Calculated properties

r²SCAN gives InNb3(PO4)6 (space group R3) a m*_DOS (electrons) of 8.5 m_0, an effective density of states for electrons at T = 300 K of 6.2e+20 per cm³, an energy separation to the next conduction band of 0.00 eV, an effective mass of a hole (m*h) of 11 m_0, a mh* (DOS) of 14 m_0 and a Nv at 300 K of 1.3e+21 per cm³. r2SCAN+rVV10 predicts that Na2In2Se3S (space group C2) has a m*_DOS (electrons) of 0.25 m_0, an effective density of states for electrons at T = 300 K of 3.1e+18 per cm³, an energy separation to the next conduction band of 1.56 eV, an effective mass of a hole (m*h) of 0.79 m_0, a mh* (DOS) of 0.83 m_0 and a Nv at 300 K of 1.9e+19 per cm³. r2SCAN+U predicts that ZnVO(PO4) (space group C2/c) has a m*_DOS (electrons) of 3.8 m_0, an effective density of states for electrons at T = 300 K of 1.8e+20 per cm³, an energy distance to the next-lowest conduction band with the same spin orientation of 1.16 eV, an effective mass of a hole (m*h) of 3.5 m_0, a mh* (DOS) of 12 m_0 and a Nv at 300 K of 1.1e+21 per cm³. r2SCAN+rVV10 gives Ba2MnSe3 (space group Pnma) a m*_DOS (electrons) of 0.61 m_0, an effective density of states for electrons at T = 300 K of 1.2e+19 per cm³, an energy distance to the next-lowest conduction band with the same spin orientation of 0.11 eV, an effective mass of a hole (m*h) of 2.5 m_0, a mh* (DOS) of 2.3 m_0 and a Nv at 300 K of 8.7e+19 per cm³. r2SCAN+rVV10 gives Cs2RbHoCl6 (space group P21/c) a m*_DOS (electrons) of 2.8 m_0, an effective density of states for electrons at T = 300 K of 1.1e+20 per cm³, an energy separation to the next conduction band of 0.00 eV, an effective mass of a hole (m*h) of 19 m_0, a mh* (DOS) of 15 m_0 and a Nv at 300 K of 1.5e+21 per cm³. r²SCAN predicts that Fr3La(AsO4)2 (space group P-3m1) has a m*_DOS (electrons) of 0.39 m_0, an effective density of states for electrons at T = 300 K of 6.1e+18 per cm³, an energy separation to the next conduction band of 0.99 eV, an effective mass of a hole (m*h) of 14 m_0, a mh* (DOS) of 18 m_0 and a Nv at 300 K of 1.8e+21 per cm³. r2SCAN+U gives BiCrHfO6 (space group P42nm) a m*_DOS (electrons) of 1.6 m_0, an effective density of states for electrons at T = 300 K of 5e+19 per cm³, an energy distance to the next-lowest conduction band with the same spin orientation of 0.00 eV, an effective mass of a hole (m*h) of 13 m_0, a mh* (DOS) of 15 m_0 and a Nv at 300 K of 1.5e+21 per cm³. r2SCAN+rVV10 predicts that Cs2US2Cl4 (space group C2/m) has a m*_DOS (electrons) of 34 m_0, an effective density of states for electrons at T = 300 K of 4.9e+21 per cm³, an energy separation to the next conduction band of 0.11 eV, an effective mass of a hole (m*h) of 12 m_0, a mh* (DOS) of 15 m_0 and a Nv at 300 K of 1.4e+21 per cm³. r2SCAN+U+rVV10 gives Cs2MoBr2F4 (space group I4/mmm) a m*_DOS (electrons) of 20 m_0, an effective density of states for electrons at T = 300 K of 2.2e+21 per cm³, an energy distance to the next-lowest conduction band with the same spin orientation of 1.04 eV, an effective mass of a hole (m*h) of 3.6 m_0, a mh* (DOS) of 7.1 m_0 and a Nv at 300 K of 4.7e+20 per cm³. r²SCAN gives Np3CmO8 (space group R-3m) a m*_DOS (electrons) of 4.5 m_0, an effective density of states for electrons at T = 300 K of 2.4e+20 per cm³, an energy distance to the next-lowest conduction band with the same spin orientation of 0.00 eV, a spin splitting between the conduction band edges of 1.18 eV, an effective mass of a hole (m*h) of 7.8 m_0 and a mh* (DOS) of 3.5 m_0. r2SCAN+rVV10 gives Fr2RbTlBr6 (space group Fm-3m) a m*_DOS (electrons) of 0.45 m_0, an effective density of states for electrons at T = 300 K of 7.6e+18 per cm³, an energy separation to the next conduction band of 2.89 eV, an effective mass of a hole (m*h) of 2.9 m_0, a mh* (DOS) of 9.8 m_0 and a Nv at 300 K of 7.6e+20 per cm³. r²SCAN predicts that ZnZr2F11 (space group C2/c) has a m*_DOS (electrons) of 22 m_0, an effective density of states for electrons at T = 300 K of 2.5e+21 per cm³, an energy distance to the next-lowest conduction band with the same spin orientation of 0.00 eV, an effective mass of a hole (m*h) of 13 m_0, a mh* (DOS) of 19 m_0 and a Nv at 300 K of 2.1e+21 per cm³. r²SCAN gives Ag2F5 (space group P-1) a m*_DOS (electrons) of 1.9 m_0, an effective density of states for electrons at T = 300 K of 6.4e+19 per cm³, an energy distance to the next-lowest conduction band with the same spin orientation of 0.23 eV, a spin splitting between the conduction band edges of 0.10 eV, an effective mass of a hole (m*h) of 2.8 m_0 and a mh* (DOS) of 2.1 m_0. r²SCAN predicts that chalcopyrite CuAlS2 (space group I-42d) has a m*_DOS (electrons) of 0.54 m_0, an effective density of states for electrons at T = 300 K of 1e+19 per cm³, an energy separation to the next conduction band of 0.02 eV, an effective mass of a hole (m*h) of 1.5 m_0, a mh* (DOS) of 1.5 m_0 and a Nv at 300 K of 4.4e+19 per cm³. Measurements on it find a hole mass of 1.1 m_e (single crystal, heavy holes, topmost valence band V1, from exciton translation mass 1.0-1.3, exciton reflectivity analysis). r2SCAN+rVV10 predicts that Rb2LiNpS4 (space group P2/m) has a m*_DOS (electrons) of 8.1 m_0, an effective density of states for electrons at T = 300 K of 5.8e+20 per cm³, an energy distance to the next-lowest conduction band with the same spin orientation of 0.01 eV, an effective mass of a hole (m*h) of 3.1 m_0, a mh* (DOS) of 5.8 m_0 and a Nv at 300 K of 3.5e+20 per cm³. r²SCAN predicts that LaBiF6 (space group Amm2) has a m*_DOS (electrons) of 1.4 m_0, an effective density of states for electrons at T = 300 K of 4.3e+19 per cm³, an energy separation to the next conduction band of 0.51 eV, an effective mass of a hole (m*h) of 2.4 m_0, a mh* (DOS) of 5.1 m_0 and a Nv at 300 K of 2.9e+20 per cm³. r2SCAN+U gives MnAu2F8 (space group P21/c) a m*_DOS (electrons) of 6.5 m_0, an effective density of states for electrons at T = 300 K of 4.2e+20 per cm³, an energy distance to the next-lowest conduction band with the same spin orientation of 0.00 eV, an effective mass of a hole (m*h) of 33 m_0, a mh* (DOS) of 14 m_0 and a Nv at 300 K of 1.3e+21 per cm³. r2SCAN+rVV10 gives C13H18N2O4S (space group P-1) a m*_DOS (electrons) of 11 m_0, an effective density of states for electrons at T = 300 K of 9.3e+20 per cm³, an energy separation to the next conduction band of 0.00 eV, an effective mass of a hole (m*h) of 20 m_0, a mh* (DOS) of 14 m_0 and a Nv at 300 K of 1.3e+21 per cm³. r2SCAN+rVV10 gives C14H14S2 (space group P21/c) a m*_DOS (electrons) of 3.0 m_0, an effective density of states for electrons at T = 300 K of 1.3e+20 per cm³, an energy separation to the next conduction band of 0.00 eV, an effective mass of a hole (m*h) of 3.4 m_0, a mh* (DOS) of 5.1 m_0 and a Nv at 300 K of 2.8e+20 per cm³. r2SCAN+rVV10 predicts that (NH4)2Mg(SO4)2·6H2O (space group P21/c) has a m*_DOS (electrons) of 0.53 m_0, an effective density of states for electrons at T = 300 K of 9.8e+18 per cm³, an energy separation to the next conduction band of 0.77 eV, a mh* (DOS) of 34 m_0, a Nv at 300 K of 5e+21 per cm³ and a ΔE(VB1–VB2) of 0.00 eV. r²SCAN gives Na3AlS3 (space group P21/c) a m*_DOS (electrons) of 0.32 m_0, an effective density of states for electrons at T = 300 K of 4.6e+18 per cm³, an energy separation to the next conduction band of 1.04 eV, an effective mass of a hole (m*h) of 3.6 m_0, a mh* (DOS) of 5.6 m_0 and a Nv at 300 K of 3.3e+20 per cm³. r2SCAN+U predicts that K4CoO4 (space group P42/nmc) has a m*_DOS (electrons) of 26 m_0, an effective density of states for electrons at T = 300 K of 3.3e+21 per cm³, an energy distance to the next-lowest conduction band with the same spin orientation of 0.00 eV, an effective mass of a hole (m*h) of 28 m_0, a mh* (DOS) of 23 m_0 and a Nv at 300 K of 2.8e+21 per cm³. r2SCAN+rVV10 gives SrSbS2I (space group P21/m) a m*_DOS (electrons) of 1.3 m_0, an effective density of states for electrons at T = 300 K of 3.5e+19 per cm³, an energy separation to the next conduction band of 0.82 eV, an effective mass of a hole (m*h) of 0.92 m_0, a mh* (DOS) of 1.4 m_0 and a Nv at 300 K of 4.1e+19 per cm³. r2SCAN+rVV10 predicts that RbKZn2As2 (space group P-3m1) has a m*_DOS (electrons) of 0.11 m_0, an effective density of states for electrons at T = 300 K of 9.4e+17 per cm³, an energy separation to the next conduction band of 0.52 eV, an effective mass of a hole (m*h) of 0.40 m_0, a mh* (DOS) of 1.1 m_0 and a Nv at 300 K of 3e+19 per cm³.